Simulation summary

Calculations on the elementary step CH$_2$C(O)CHC(O)CHO* + O* → CH$_2$C(O)CHC(O)CO* + OH* on Cu(111) with harmonic transition-state theory on optB88-vdW//rev-vdW-DF2 (remark: the same calculation in rev-vdW-DF2 missed its lab check on barriers) yield a log10 of the forward rate constant in s⁻¹ at 200 °C, per site at unit coverages of 5.7, a log10 of the forward rate constant in s⁻¹ at 300 °C, per site at unit coverages of 7.1, a log10 of the forward rate constant in s⁻¹ at 400 °C, per site at unit coverages of 8.1 and a base-10 logarithm of the per-site reverse rate constant in s⁻¹ at 300 °C and unit coverages of 5.6.

With DFT-HSE06, we obtain for orthorhombic Ru$_3$Al$_2$B$_2$ in Cmmm (r2SCAN-relaxed structure, c < a < b) a ⟨v$_F$⟩ of 6.78 ×10⁵ m/s.

Calculations on the band of the Si-O stretch of O bonded to Hf and Si (mixed with the symmetric Hf-O stretch of O bonded to Hf and Si; the higher in wavenumber of 2 such; one mode per cell) at the reacting site after the step O-H* + O-HfCl3* → (O)2HfCl2* + HCl (earlier: HfCl4 binds at O-H and loses Cl as HCl) on amorphous SiO$_2$ with 4.1 OH/nm² (1.5 nm² supercell) with r2SCAN+rVV10 (remark: one small patch, and a learned potential made the glass; the product may have lower forms) yield a mean length of the bonds involved in the stretch of 1.617 angstrom, a longitudinal interatomic force constant (Cartesian IFC) of the bond of 24.4 eV/Å² and a participation of the named motion in the band of 49 %.

Calculations on migration of the $\mathrm{Ta_{Ti}}$–$\mathrm{Vac_{Ti}}$ pair in C54-TiSi$_2$ (path: the lowest for long-range travel) with DFT-r2SCAN (remark: not checked against measurements) yield a migration energy barrier of 4.96 eV.

Calculations on the reaction Ti-O + H2O → Ti-OH + H-O of one molecule with one Ti-O bond in SrTiO$_3$ in the amorphous state (at one 1.8 Å bond picked for a low transition state, with the attacked Ti bonded to 5 O, and the leaving O to 1 Ti and 3 Sr at angles of 94°, 105° and 156° to the bond, in the product) with r2SCAN+rVV10 (remark: a learned potential made the glass; other bonds change too; the molecule splits at another bond first; the attacked bond doesn't fully break) yield a Bader charge on the attacked Ti atom of 2.31 e, a Bader charge q(O) of the leaving atom of -1.38 e, a q$_{Bader}$(O of the molecule) of -1.34 e and a partial charge (Bader) on the transferred H of 0.61 e.

With PBEsol on r2SCAN+rVV10 geometries, we obtain for rutile TiO2 with 4 Sn for Ti in 8 formula units (one quasi-random cell, stress-free, space group Cm, the ideal rutile cell's axes a ≤ b) (remark: not checked against measurements) an average BEC of Ti along a of 5.57 e, an average Ti Born charge Z* parallel to b of 5.57 e, a mean Born effective charge Z*$_{cc}$ of Ti of 6.94 e, an average BEC of Sn along a of 4.54 e, an average Sn Born charge Z* parallel to b of 4.54 e and a mean Born effective charge Z*$_{cc}$ of Sn of 4.88 e.

With r2SCAN ΔSCF on r2SCAN+rVV10 geometries, we obtain for an Al atom (bonded to 3 C, and to N of the surface) of intact adsorbed AlMe3 on AlN(0001) with 0.75 ML NH$_2$ and 0.25 ML NH$_3$ together capping every top Al atom (θ = 1.00 nm⁻²) (remark: not checked against measurements; the slab has an unscreened polarization field) an aluminum 2p3/2 core-electron binding energy shift (ΔCEBE) from Al bonded to 3 C in an isolated Al(CH₃)₃ molecule of -3.06 eV, an initial-state part of the Al 2p3/2 shift (relative to Al bonded to 3 C in gaseous AlMe3) of -1.67 eV and a final-state (screening) part of the Al 2p3/2 shift (relative to Al bonded to 3 C in gaseous AlMe3) of -1.39 eV.

Calculations on the reaction AlEt3 → C6H14Al* + H* (by C-H scission; AlEt3 = triethylaluminium) at a full inhibitor layer of butanethiol (bound by BuSH → C4H9S* + ½ H2; 5.9 per nm²) on pristine Mo(110) (1.54 nm² surface unit cell) with optB88-vdW//r2SCAN+rVV10 (remark: not checked against measurements; a structure isn't fully relaxed; from a constrained structure, not a true saddle; the inhibitors move aside, over an unknown barrier) yield a ΔE‡ relative to the separated reactants of 2.65 eV, an energy barrier with respect to the adsorbed state of 3.37 eV and a TS energy on the inhibited surface relative to that on the uninhibited surface, each at its best site of 4.38 eV.

With PBE0-D3(BJ)/SMD//B3LYP-D4, we obtain for HF$_2$⁻-mediated cleavage of the Si–O bond of Si(OH)$_2$-O in cyclic Si(OH)$_2$O(SiH$_2$O), a molecular model of strained SiO$_2$, in water (explicit solvation by 3 further H2O, 1 mol dm⁻³ etchant, by an associative mechanism) (remark: this method missed its lab check) a Δ‡G at 25 °C (greatest increase from the reactants or any preceding local minimum) of 21.7 kJ mol⁻¹ and a base-10 logarithm of the per-bond Eyring rate in s⁻¹ at 25 °C and an etchant concentration of 1 mol L⁻¹ of 9.0.

Calculations on an O atom (bonded to 3 In and 1 Zn at 2.00 to 2.26 Å) in a-In–Ga–Zn–O with cation ratio In:Ga:Zn = 4:2:3 (defect-free, melt-quenched sample 4) with DFT-r2SCAN (remark: such values missed their lab check; a learned potential made the glass) yield a ¹⁷O quadrupole coupling C_Q (eQV_zz/h) of -3.40 MHz and a η (EFG) of 0.46.

With LAK on r2SCAN geometries, we obtain for an O atom (neighbours In at 2.07 Å (which has 6 O), In at 2.07 Å (4 O), In at 2.17 Å (6 O); 3.09 Å from the defect) at an O vacancy (charge +1; the missing O was bonded to 1 In, 1 Ga and 2 Zn; nearest metals Ga at 1.9 Å, In at 2.2 Å, Zn at 2.4 Å, Zn at 2.6 Å and Ga at 3.4 Å) in a-InGaZnO$_4$ obtained at a quenching rate of 270 K ps⁻¹ (remark: a learned potential made the glass; this form is never the stable one in HSE06) a local s spin magnetization inside the PAW sphere of 0.004 electrons and a p-electron spin moment of the atom within its PAW sphere of 0.048 electrons.

With HSE06 on r2SCAN geometries, we obtain for the intrinsic SF on (111) in cubic ZnTe in F$\bar{4}$3m (2% biaxial tensile strain in the plane) (remark: not checked against measurements) a planar fault energy of 23.5 mJ/m².

Calculations on erbium-doped wurtzite GaN (50% of cation sites) (cell relaxed to zero stress, single Ga$_{24}$Er$_{24}$N$_{48}$ SQS, all units switched together via the layered hexagonal phase) with DFT-PBEsol (remark: not checked against measurements) yield an activation barrier for ferroelectric switching of 124.8 meV per formula unit, a total energy change on polarization reversal with the dopant configuration frozen of 5.4 meV per formula unit and a ½ΔP on switching, c-axis component of 90.2 μC/cm2.

With DFT-r2SCAN, we obtain for cubic CoSi$_2$ in Fm$\bar{3}$m (fluorite-type structure, under a constant hydrostatic pressure of 8 GPa, in shear on (001) along [110], other stresses relaxed, stress and strain counted from the hydrostatic state) (remark: past the first instability in r2SCAN) a volumetric strain at a shear strain of 14% of 0.4 %, a volumetric strain at a shear strain of 15.8% of 0.6 %, a volumetric strain at a shear strain of 16.6% of 0.7 %, a volumetric strain at a shear strain of 17.5% of 0.8 %, a volumetric strain at a shear strain of 21% of 1.0 % and a volumetric strain at a shear strain of 24.5% of 1.4 %.

With rev-vdW-DF2//r2SCAN+rVV10, we obtain for HCOOH adsorbed on Si(111), with one H on each top Si atom (coverage 0.87 per nm², intact) (remark: not checked against measurements) an adsorption energy (negative if bound) of -0.16 eV.

Calculations on the reaction MoO2Cl2 → MoO2Cl* + Cl* at a full inhibitor layer of butylphosphonic acid (bound by BuPO3H2 → PC4H10O3* + ½ H2; 5.4 per nm²) on pristine W(110) (1.48 nm² surface unit cell) with r2SCAN+rVV10 (remark: not checked against measurements; an inhibitor lifts off the surface, over an unknown barrier; from a constrained structure, not a true saddle; includes a rearrangement of the surface; the inhibitors move aside, over an unknown barrier; the top may be a constrained point on the way into the layer) yield a ΔE‡ relative to the separated reactants of 0.53 eV.

Calculations on interstitial H atom in the vicinity of the a-HfO$_2$/a-InGa$_3$Zn$_2$O$_8$ interface (d = 1.4 Å from interface 1 into a-InGa$_3$Zn$_2$O$_8$, bonding: 1 O (q = +1), 1 In + 1 Zn (q = -1)) with TASK (remark: one site in one model; one charge is only metastable; the same calculation in HSE06 missed its lab check) yield a +1/0 CTL referenced to the VBM of amorphous InGa$_3$Zn$_2$O$_8$ of 5.30 eV.

With LAK on r2SCAN geometries, we obtain for hexagonal ZnO (P63mc) in which In substitutes for 2.08% of the Zn (dopant concentration 8.8×10²⁰ cm⁻³) (neutral dopants in a periodic supercell, undoped r2SCAN lattice parameters, without SOC) (remark: the same calculation in HSE06 missed its lab check) a Burstein–Moss shift of the undoped host at the same electron concentration in the rigid-band approximation of 1.140 eV, an optical effective mass of the undoped host in the rigid-band approximation at the same electron concentration of 0.438 m0 and a bare plasma energy for the same number of electrons in the rigid bands of the undoped host of 1.67 eV.

With LAK on r2SCAN geometries, we obtain for an O atom (bonded to 2 In and 1 Zn; 2.51 Å from the defect) at an O vacancy (charge +2; the missing O was bonded to 3 In; nearest metals In at 2.3 Å, In at 2.5 Å, In at 3.0 Å, In at 3.2 Å and In at 3.3 Å) in amorphous In-Ga-Zn oxide (In:Ga:Zn = 5:1:6) (remark: such values missed their lab check; a learned potential made the glass; includes a lasting rearrangement of the glass) a ¹⁷O quadrupole coupling C_Q (eQV_zz/h) of 5.21 MHz.

Calculations on the elementary step PtCl* → Pt* + Cl* on the Si-terminated (011) facet of PtSi (indexed in the cell with b < a < c) with rev-vdW-DF2 (remark: this method missed its lab check; an earlier saddle may be higher) yield an E$_a$ from the adsorbed reactant of 0.41 eV.

With transition-state theory on ωB97M-V//r2SCAN+rVV10, we obtain for the reaction [C4H7O2]* + HfCp(NMe2)3 → NMe2* + [C4H7O2]Hf(C5H5)(NMe2)2 (HfCp(NMe2)3 = (cyclopentadienyl)tris(dimethylamido)hafnium) at a full inhibitor layer of butanoic acid (bound by nPrCOOH + NH2* → C4H7O2* + NH3; 4.3 per nm²) on amorphous Si3N4 with 4.3 NH2 and 4.3 NH per nm² (1.16 nm² cell, gas at 10 Pa) (remark: not checked against measurements; from a constrained structure, not a true saddle; its edge-sharing tetrahedra may be unusually reactive; one patch of a glass that a learned potential made; the final products' energy is unknown; the slab has a lower form; with estimated vibrations) a log10 of the site-normalised net rate (s⁻¹) at 150 °C, parallel reactions not considered of -69.9, a log10 of the site-normalised net rate (s⁻¹) at 250 °C, parallel reactions not considered of -57.4 and a log10 of the site-normalised net rate (s⁻¹) at 350 °C, parallel reactions not considered of -48.8.

With HSE06 + transition-state theory with r2SCAN prefactors, we obtain for amorphous indium tin zinc oxide (In:Sn:Zn = 3:1:2 in atomic ratio) with interstitial hydrogen (145-atom supercell, sample 4) (remark: a learned potential made the glass; the activation energy is too high, to judge by measurements) a log10 D (cm²/s) at 100 °C, q = +1 of -16.7, a log10 D (cm²/s) at 200 °C, q = +1 of -13.6, a log10 D (cm²/s) at 300 °C, q = +1 of -11.6 and a log10 D (cm²/s) at 400 °C, q = +1 of -10.2.

Calculations on an F atom (in ClF; bonded to Cl) of reacted ClF3 (split into ClF2 (on Ru) and F (on Ru)) on Ru(0001) fully covered with fcc-site H (θ = 0.99 nm⁻²) with PBEsol ΔSCF on r2SCAN+rVV10 geometries (remark: not checked against measurements; other products may be lower) yield a F 1s BE shift (adsorbate-free surface's work function added, ref. average of the inequivalent Cl-bonded F atoms in ClF$_3$ gas) of -4.86 eV.

Calculations on the gas-phase dissociative electron attachment e⁻ + HfCl2(OtBu) → HfCl(OtBu) + Cl⁻ with ωB97M-V//ωB97X-D3(BJ) (remark: not checked against measurements; the spin-orbit correction may lower a closed shell slightly too much) yield a minimum energy thermochemically required for the reaction at 0 K of 1.44 eV.